Relaxed structures from a DFT study of these cases:
- the N-O pair (interstitial N and interstitial O) in Ru (P63/mmc); 96-site supercell
- interstitial N in Ru (P63/mmc); 96-site supercell
- interstitial O in Ru (P63/mmc); 96-site supercell

They can include metastable forms, forms that only their symmetry keeps from distorting, and reference structures, such as a clean host or a free molecule. Many lattices were held, and may come from another functional. Learned potentials proposed many of the starting structures, and made any amorphous part.

A supercell with interstitial N and interstitial O (1 N, 1 O and 96 Ru atoms), relaxed in r2SCAN:
98
Lattice="10.8325 0 0 -5.4162 9.3812 0 0 0 12.8055" pbc="T T T"
Ru 5.378 1.37 0.921
Ru 6.919 4.039 0.921
Ru 3.804 4.058 0.875
Ru -1.338 3.928 1.034
Ru 1.345 8.576 1.034
Ru -0.016 1.573 1.066
Ru 2.699 1.564 1.059
Ru 8.105 1.575 1.068
Ru 1.322 3.893 1.066
Ru -2.717 6.272 1.058
Ru -0.006 6.258 1.057
Ru 2.706 6.289 1.066
Ru 5.412 6.262 1.059
Ru -4.068 8.603 1.065
Ru -1.374 8.599 1.058
Ru 4.046 8.608 1.066
O 5.286 3.202 1.573
N 6.991 2.218 2.627
Ru 1.356 0.79 3.198
Ru 4.037 0.758 3.225
Ru 9.516 0.76 3.216
Ru 0.022 3.136 3.206
Ru 2.736 3.131 3.23
Ru 4.073 5.446 3.23
Ru -1.333 5.501 3.197
Ru 1.363 5.467 3.201
Ru 6.778 5.506 3.225
Ru -2.707 7.817 3.197
Ru -0.014 7.786 3.197
Ru 2.711 7.795 3.206
Ru 5.41 7.811 3.198
Ru 6.754 0.531 3.311
Ru 8.333 3.267 3.311
Ru 5.37 3.154 3.481
Ru 0.011 1.558 5.339
Ru 2.708 1.556 5.345
Ru 1.367 3.901 5.343
Ru 0.009 6.249 5.34
Ru 2.721 6.247 5.343
Ru -2.701 6.259 5.344
Ru 5.422 6.258 5.345
Ru -4.062 8.599 5.327
Ru -1.355 8.591 5.344
Ru 4.072 8.592 5.339
Ru 5.415 1.513 5.41
Ru 8.142 1.553 5.368
Ru -1.317 3.927 5.398
Ru 4.023 3.931 5.422
Ru 6.814 3.935 5.41
Ru 1.357 8.559 5.398
Ru 1.353 0.777 7.471
Ru 4.053 0.771 7.474
Ru 6.778 0.773 7.483
Ru 9.487 0.777 7.463
Ru 0.014 3.119 7.482
Ru 2.699 3.118 7.482
Ru 5.424 3.123 7.477
Ru 8.136 3.125 7.483
Ru -1.35 5.483 7.473
Ru 1.359 5.47 7.461
Ru 4.065 5.485 7.482
Ru 6.775 5.486 7.474
Ru -2.71 7.819 7.47
Ru -0.007 7.808 7.473
Ru 2.722 7.809 7.482
Ru 5.419 7.821 7.471
Ru -0.002 1.56 9.603
Ru 2.7 1.554 9.587
Ru 5.414 1.557 9.605
Ru 8.129 1.561 9.599
Ru -1.346 3.915 9.595
Ru 1.342 3.915 9.596
Ru 4.053 3.914 9.598
Ru 6.775 3.914 9.605
Ru -2.707 6.261 9.6
Ru 0.002 6.253 9.593
Ru 2.697 6.262 9.596
Ru 5.421 6.266 9.587
Ru -4.066 8.601 9.602
Ru -1.36 8.595 9.6
Ru 1.353 8.589 9.595
Ru 4.064 8.603 9.603
Ru 1.347 0.785 11.728
Ru 4.028 0.767 11.703
Ru 6.787 0.764 11.699
Ru 9.48 0.781 11.713
Ru -0.007 3.128 11.729
Ru 2.655 3.106 11.679
Ru 5.405 3.134 11.688
Ru 8.148 3.121 11.699
Ru -1.349 5.484 11.722
Ru 1.342 5.479 11.73
Ru 4.054 5.529 11.679
Ru 6.766 5.51 11.703
Ru -2.717 7.823 11.731
Ru -0.008 7.808 11.722
Ru 2.704 7.823 11.729
Ru 5.41 7.823 11.728

A supercell with interstitial N and interstitial O (1 N, 1 O and 96 Ru atoms), relaxed in r2SCAN:
98
Lattice="10.8325 0 0 -5.4162 9.3812 0 0 0 12.8055" pbc="T T T"
O 5.393 3.141 0.412
Ru 8.191 1.525 1.031
Ru -1.324 3.926 1.039
Ru 1.354 8.565 1.039
Ru -0.013 1.566 1.065
Ru 2.713 1.556 1.072
Ru 1.346 3.893 1.073
Ru -2.706 6.281 1.07
Ru -0.001 6.254 1.061
Ru 2.718 6.269 1.073
Ru 5.426 6.253 1.072
Ru -4.062 8.599 1.065
Ru -1.377 8.584 1.07
Ru 4.053 8.61 1.065
Ru 5.353 1.348 1.155
Ru 3.875 4.017 1.171
Ru 6.926 4.071 1.155
N 6.788 2.335 2.299
Ru 4.004 0.743 3.25
Ru 1.349 0.788 3.209
Ru 9.512 0.762 3.225
Ru -0.006 3.134 3.206
Ru 2.692 3.119 3.242
Ru -1.346 5.472 3.209
Ru 1.346 5.477 3.211
Ru 4.061 5.491 3.242
Ru 6.775 5.542 3.25
Ru -2.708 7.817 3.212
Ru 0.005 7.811 3.209
Ru 2.7 7.82 3.206
Ru 5.409 7.819 3.209
Ru 6.789 0.62 3.265
Ru 5.289 3.2 3.257
Ru 8.274 3.192 3.265
Ru 0.005 1.562 5.343
Ru 2.697 1.557 5.349
Ru 8.133 1.559 5.342
Ru 1.347 3.911 5.346
Ru 0 6.254 5.346
Ru 2.703 6.259 5.346
Ru 5.417 6.267 5.349
Ru -4.064 8.6 5.336
Ru 4.066 8.596 5.343
Ru 5.41 1.556 5.351
Ru -1.332 3.922 5.369
Ru 4.046 3.918 5.368
Ru 6.774 3.918 5.351
Ru -2.7 6.264 5.351
Ru -1.359 8.587 5.351
Ru 1.354 8.574 5.369
Ru 1.352 0.778 7.472
Ru 4.047 0.772 7.459
Ru 6.783 0.772 7.452
Ru 9.483 0.779 7.462
Ru 0.006 3.125 7.477
Ru 2.689 3.12 7.464
Ru 5.417 3.126 7.457
Ru 8.139 3.121 7.452
Ru -1.349 5.479 7.483
Ru 1.353 5.473 7.477
Ru 4.059 5.492 7.464
Ru 6.771 5.491 7.459
Ru -2.711 7.819 7.473
Ru -0.003 7.811 7.483
Ru 2.713 7.814 7.477
Ru 5.419 7.821 7.472
Ru 5.417 1.488 9.521
Ru 4.001 3.944 9.521
Ru 6.836 3.946 9.521
Ru 0.002 1.56 9.607
Ru 2.702 1.557 9.598
Ru 8.132 1.559 9.59
Ru -1.351 3.907 9.598
Ru 1.354 3.91 9.602
Ru -2.711 6.259 9.603
Ru 0.003 6.252 9.614
Ru 2.707 6.254 9.602
Ru 5.419 6.263 9.598
Ru -4.063 8.6 9.612
Ru -1.36 8.599 9.603
Ru 1.357 8.597 9.598
Ru 4.066 8.599 9.607
Ru 5.417 3.127 11.347
Ru 1.356 0.785 11.742
Ru 4.066 0.771 11.719
Ru 6.768 0.768 11.701
Ru 9.485 0.778 11.718
Ru 0.006 3.132 11.733
Ru 2.701 3.135 11.713
Ru 8.135 3.135 11.701
Ru -1.354 5.475 11.734
Ru 1.36 5.469 11.748
Ru 4.052 5.475 11.713
Ru 6.782 5.474 11.719
Ru -2.709 7.818 11.737
Ru -0.002 7.816 11.734
Ru 2.707 7.81 11.733
Ru 5.415 7.814 11.742

A supercell with interstitial N and interstitial O (1 N, 1 O and 96 Ru atoms), relaxed in r2SCAN:
98
Lattice="10.8325 0 0 -5.4162 9.3812 0 0 0 12.8055" pbc="T T T"
Ru 1.354 8.56 1.037
Ru 5.326 1.509 1.05
Ru 8.215 1.509 1.05
Ru -0.015 1.563 1.062
Ru 2.723 1.563 1.062
Ru -1.316 3.926 1.068
Ru 1.354 3.902 1.062
Ru 4.024 3.926 1.068
Ru -2.708 6.269 1.085
Ru -0.009 6.252 1.066
Ru 2.717 6.252 1.066
Ru 5.416 6.269 1.085
Ru -4.062 8.599 1.059
Ru -1.352 8.617 1.064
Ru 4.06 8.617 1.064
Ru 6.77 4.038 1.419
N 6.77 2.28 2.243
Ru 1.354 0.787 3.19
Ru 4.028 0.763 3.229
Ru 9.512 0.763 3.229
Ru 0.002 3.134 3.206
Ru 2.706 3.134 3.206
Ru -1.352 5.462 3.212
Ru 1.354 5.472 3.202
Ru 4.06 5.462 3.212
Ru -2.696 7.823 3.202
Ru 0.006 7.817 3.198
Ru 2.702 7.817 3.198
Ru 5.404 7.823 3.202
Ru 6.77 0.619 3.264
Ru 5.26 3.151 3.293
Ru 8.281 3.151 3.293
Ru 6.77 5.602 3.301
Ru 0.007 1.561 5.334
Ru 2.701 1.561 5.334
Ru 1.354 3.91 5.34
Ru 6.77 3.913 5.342
Ru 0 6.254 5.34
Ru 2.708 6.254 5.34
Ru -4.062 8.601 5.321
Ru -1.357 8.595 5.344
Ru 4.065 8.595 5.344
Ru 5.411 1.549 5.366
Ru 8.129 1.549 5.366
Ru -1.332 3.915 5.372
Ru 4.04 3.915 5.372
Ru -2.693 6.27 5.354
Ru 5.401 6.27 5.354
Ru 1.354 8.571 5.37
Ru 1.354 0.779 7.461
Ru 4.052 0.774 7.463
Ru 6.77 0.771 7.459
Ru 9.489 0.774 7.463
Ru 0.012 3.122 7.467
Ru 2.696 3.122 7.467
Ru 5.411 3.124 7.466
Ru 8.13 3.124 7.466
Ru -1.346 5.477 7.467
Ru 1.354 5.472 7.468
Ru 4.054 5.477 7.467
Ru 6.77 5.48 7.465
Ru -2.71 7.828 7.464
Ru -0.003 7.811 7.474
Ru 2.711 7.811 7.474
Ru 5.418 7.828 7.464
Ru 5.413 1.534 9.568
Ru 8.128 1.534 9.568
Ru 0.011 1.558 9.593
Ru 2.697 1.558 9.593
Ru -1.326 3.921 9.571
Ru 1.354 3.912 9.599
Ru 4.034 3.921 9.571
Ru 6.77 3.909 9.563
Ru -2.682 6.276 9.565
Ru 0.003 6.251 9.595
Ru 2.705 6.251 9.595
Ru 5.39 6.276 9.565
Ru -4.062 8.608 9.598
Ru -1.356 8.597 9.598
Ru 1.354 8.595 9.595
Ru 4.064 8.597 9.598
Ru 5.256 3.035 11.61
Ru 8.285 3.035 11.61
Ru 6.77 5.674 11.594
Ru 1.354 0.784 11.739
Ru 4.056 0.769 11.708
Ru 6.77 0.767 11.716
Ru 9.485 0.769 11.708
Ru 0.009 3.136 11.727
Ru 2.699 3.136 11.727
Ru -1.35 5.477 11.728
Ru 1.354 5.469 11.743
Ru 4.058 5.477 11.728
Ru -2.696 7.819 11.735
Ru -0.006 7.812 11.731
Ru 2.714 7.812 11.731
Ru 5.404 7.819 11.735
O 6.77 3.931 12.357

A supercell with interstitial N and interstitial O (1 N, 1 O and 96 Ru atoms), relaxed in r2SCAN:
98
Lattice="10.8325 0 0 -5.4162 9.3812 0 0 0 12.8055" pbc="T T T"
Ru -1.349 8.599 0.675
Ru 5.296 1.505 1.007
Ru 8.234 1.496 1.034
Ru 2.727 1.563 1.043
Ru -1.321 3.933 1.045
Ru 4.026 3.927 1.045
Ru 6.767 4.032 1.036
Ru -2.728 6.249 1.049
Ru 0.007 6.254 1.044
Ru -4.069 8.594 1.044
Ru 1.353 8.551 1.021
Ru -0.009 1.559 1.069
Ru 1.355 3.903 1.071
Ru 2.708 6.258 1.071
Ru 5.431 6.252 1.068
Ru 4.063 8.606 1.068
N 6.764 2.325 2.08
O -1.341 8.6 2.556
Ru 6.768 0.68 3.246
Ru 1.347 0.793 3.205
Ru 9.514 0.757 3.229
Ru -0.011 3.135 3.204
Ru 2.717 3.13 3.205
Ru 5.325 3.179 3.243
Ru 8.211 3.175 3.233
Ru -1.358 5.457 3.204
Ru 1.35 5.462 3.209
Ru 4.064 5.461 3.2
Ru 6.777 5.503 3.234
Ru 2.708 7.834 3.205
Ru 5.413 7.823 3.204
Ru -2.858 7.737 3.326
Ru 0.171 7.72 3.334
Ru 4.032 0.949 3.359
Ru 1.354 3.907 5.342
Ru 2.718 6.252 5.346
Ru 4.066 8.596 5.349
Ru 0.001 1.565 5.354
Ru 2.678 1.584 5.383
Ru 5.433 1.58 5.388
Ru 8.133 1.562 5.361
Ru -1.347 3.914 5.366
Ru 4.052 3.926 5.369
Ru 6.77 3.915 5.352
Ru -2.71 6.234 5.376
Ru 0.003 6.226 5.375
Ru 5.408 6.255 5.351
Ru -4.089 8.612 5.364
Ru -1.354 8.596 5.38
Ru 1.382 8.599 5.392
Ru 1.345 0.783 7.481
Ru 4.059 0.788 7.475
Ru 6.777 0.785 7.479
Ru 9.48 0.78 7.475
Ru 0.002 3.13 7.475
Ru 2.703 3.14 7.48
Ru 5.416 3.139 7.479
Ru 8.126 3.128 7.474
Ru -1.354 5.467 7.481
Ru 1.362 5.467 7.474
Ru 4.06 5.475 7.483
Ru 6.763 5.47 7.478
Ru -2.717 7.817 7.472
Ru 0.008 7.812 7.477
Ru 2.718 7.811 7.48
Ru 5.411 7.816 7.476
Ru 0 1.567 9.6
Ru 2.69 1.573 9.587
Ru 5.427 1.572 9.589
Ru 8.128 1.565 9.603
Ru -1.352 3.908 9.604
Ru 1.353 3.911 9.606
Ru 4.059 3.912 9.614
Ru 6.771 3.91 9.605
Ru -2.709 6.244 9.587
Ru 0.005 6.236 9.589
Ru 2.707 6.251 9.613
Ru 5.413 6.256 9.608
Ru -4.077 8.606 9.59
Ru -1.355 8.596 9.588
Ru 1.369 8.601 9.591
Ru 4.065 8.597 9.601
Ru 4.054 0.845 11.631
Ru 0.062 7.777 11.648
Ru 1.345 0.786 11.728
Ru 6.774 0.78 11.712
Ru 9.491 0.775 11.714
Ru 0.003 3.127 11.736
Ru 2.699 3.128 11.73
Ru 5.414 3.128 11.721
Ru 8.129 3.129 11.727
Ru -1.351 5.47 11.722
Ru 1.353 5.468 11.741
Ru 4.059 5.476 11.741
Ru 6.773 5.482 11.713
Ru -2.77 7.784 11.652
Ru 2.711 7.815 11.727
Ru 5.416 7.82 11.733

A supercell with interstitial N and interstitial O (1 N, 1 O and 96 Ru atoms), relaxed in r2SCAN:
98
Lattice="10.8325 0 0 -5.4162 9.3812 0 0 0 12.8055" pbc="T T T"
Ru 5.324 1.51 1.019
Ru 8.217 1.51 1.019
Ru -1.316 3.931 1.047
Ru 4.025 3.931 1.047
Ru 6.77 4.015 1.019
Ru 1.354 8.556 1.047
Ru -0.005 1.558 1.06
Ru 2.713 1.558 1.06
Ru 1.354 3.907 1.063
Ru -2.715 6.252 1.06
Ru -0.001 6.255 1.063
Ru 2.71 6.255 1.063
Ru 5.424 6.252 1.06
Ru -4.062 8.599 1.067
Ru -1.356 8.607 1.06
Ru 4.064 8.607 1.06
N 6.77 2.345 2.171
Ru 6.77 0.605 3.179
Ru 4.006 0.749 3.193
Ru 9.535 0.749 3.193
Ru 1.354 0.79 3.196
Ru 0 3.131 3.195
Ru 2.708 3.131 3.195
Ru 5.264 3.215 3.179
Ru 8.277 3.215 3.179
Ru -1.35 5.47 3.195
Ru 1.354 5.472 3.206
Ru 4.058 5.47 3.195
Ru 6.77 5.537 3.193
Ru -2.701 7.814 3.196
Ru 0.004 7.816 3.195
Ru 2.704 7.816 3.195
Ru 5.409 7.814 3.196
O 6.77 2.345 4.691
Ru 0.009 1.556 5.345
Ru 2.699 1.556 5.345
Ru 1.354 3.902 5.336
Ru -2.711 6.266 5.345
Ru -0.006 6.258 5.336
Ru 2.714 6.258 5.336
Ru 5.419 6.266 5.345
Ru -4.062 8.599 5.33
Ru -1.365 8.596 5.345
Ru 4.073 8.596 5.345
Ru 5.221 1.451 5.408
Ru 8.32 1.451 5.408
Ru -1.321 3.928 5.356
Ru 4.03 3.928 5.356
Ru 6.77 4.134 5.408
Ru 1.354 8.562 5.356
Ru 1.354 0.776 7.479
Ru 4.04 0.769 7.514
Ru 6.77 0.774 7.483
Ru 9.5 0.769 7.514
Ru 0.006 3.13 7.479
Ru 2.702 3.13 7.479
Ru 5.41 3.131 7.483
Ru 8.131 3.131 7.483
Ru -1.348 5.476 7.479
Ru 1.354 5.472 7.463
Ru 4.056 5.476 7.479
Ru 6.77 5.498 7.514
Ru -2.713 7.821 7.479
Ru -0.001 7.811 7.479
Ru 2.709 7.811 7.479
Ru 5.421 7.821 7.479
Ru 0.012 1.566 9.61
Ru 2.696 1.566 9.61
Ru 5.415 1.563 9.599
Ru 8.125 1.563 9.599
Ru -1.349 3.912 9.596
Ru 1.354 3.914 9.606
Ru 4.057 3.912 9.596
Ru 6.77 3.91 9.599
Ru -2.7 6.263 9.61
Ru 0.004 6.252 9.606
Ru 2.704 6.252 9.606
Ru 5.409 6.263 9.61
Ru -4.062 8.599 9.61
Ru -1.358 8.588 9.61
Ru 1.354 8.594 9.596
Ru 4.066 8.588 9.61
Ru 1.354 0.78 11.738
Ru 4.049 0.774 11.708
Ru 6.77 0.774 11.718
Ru 9.491 0.774 11.708
Ru 0.003 3.133 11.733
Ru 2.705 3.133 11.733
Ru 5.41 3.131 11.718
Ru 8.131 3.131 11.718
Ru -1.347 5.472 11.733
Ru 1.354 5.472 11.742
Ru 4.055 5.472 11.733
Ru 6.77 5.487 11.708
Ru -2.71 7.818 11.738
Ru 0.004 7.812 11.733
Ru 2.704 7.812 11.733
Ru 5.418 7.818 11.738

A supercell with interstitial N and interstitial O (1 N, 1 O and 96 Ru atoms), relaxed in r2SCAN:
98
Lattice="10.8325 0 0 -5.4162 9.3812 0 0 0 12.8055" pbc="T T T"
Ru 8.22 1.508 1.038
Ru -1.325 3.926 1.042
Ru 1.348 8.566 1.043
Ru 5.342 1.477 1.08
Ru -0.011 1.558 1.07
Ru 1.329 3.917 1.103
Ru 4.017 4.015 1.095
Ru 6.795 4.036 1.066
Ru 5.418 6.246 1.074
Ru -2.721 6.253 1.069
Ru -0.002 6.256 1.071
Ru 2.717 6.262 1.073
Ru -4.063 8.606 1.07
Ru -1.356 8.571 1.103
Ru 4.058 8.614 1.062
Ru 2.656 1.515 1.152
N 6.751 2.343 2.141
Ru 4.023 0.749 3.247
Ru 6.774 0.662 3.243
Ru 1.34 0.784 3.213
Ru 9.508 0.764 3.229
Ru -0.02 3.134 3.209
Ru 2.709 3.139 3.221
Ru 5.312 3.192 3.247
Ru 8.227 3.181 3.244
Ru -1.36 5.46 3.2
Ru 1.35 5.478 3.212
Ru 4.059 5.472 3.21
Ru 6.771 5.518 3.235
Ru -2.71 7.808 3.212
Ru 0.009 7.821 3.207
Ru 2.697 7.828 3.204
Ru 5.407 7.817 3.202
Ru 0.004 1.559 5.344
Ru 1.353 3.907 5.341
Ru -2.704 6.257 5.345
Ru -0.005 6.253 5.338
Ru 2.712 6.259 5.336
Ru 5.41 6.263 5.34
Ru -4.067 8.6 5.331
Ru 4.066 8.597 5.341
Ru 2.7 1.561 5.351
Ru 5.412 1.56 5.356
Ru 8.127 1.558 5.354
Ru -1.344 3.917 5.361
Ru 4.05 3.917 5.371
Ru 6.771 3.915 5.352
Ru -1.359 8.588 5.351
Ru 1.355 8.588 5.364
Ru 1.354 0.777 7.477
Ru 4.06 0.778 7.474
Ru 6.772 0.778 7.476
Ru 9.483 0.776 7.468
Ru 0 3.126 7.469
Ru 2.706 3.126 7.477
Ru 5.417 3.127 7.474
Ru 8.137 3.123 7.46
Ru -1.349 5.473 7.471
Ru 1.354 5.477 7.46
Ru 4.061 5.478 7.477
Ru 6.774 5.484 7.461
Ru -2.716 7.812 7.465
Ru 0.008 7.806 7.465
Ru 2.715 7.816 7.471
Ru 5.417 7.82 7.467
Ru 0.004 1.559 9.594
Ru 2.703 1.56 9.594
Ru 5.422 1.557 9.592
Ru 8.132 1.56 9.596
Ru -1.348 3.91 9.595
Ru 1.345 3.918 9.574
Ru 4.062 3.917 9.59
Ru 6.798 3.923 9.554
Ru 0.006 6.249 9.596
Ru -2.701 6.255 9.591
Ru 2.708 6.257 9.596
Ru 5.419 6.263 9.593
Ru -4.063 8.596 9.602
Ru -1.353 8.57 9.556
Ru 1.36 8.592 9.595
Ru 4.068 8.596 9.605
Ru 4.046 0.556 11.65
Ru 5.615 3.25 11.647
Ru 1.332 0.77 11.728
Ru 6.798 0.761 11.706
Ru 9.49 0.785 11.714
Ru 0.01 3.134 11.73
Ru 8.133 3.136 11.716
Ru 2.531 3.227 11.684
Ru -1.349 5.476 11.727
Ru 1.354 5.469 11.742
Ru 4.062 5.51 11.716
Ru 6.782 5.486 11.712
Ru -2.701 7.81 11.735
Ru -0.006 7.807 11.731
Ru 2.704 7.811 11.733
Ru 5.422 7.815 11.739
O 4.109 2.332 12.452
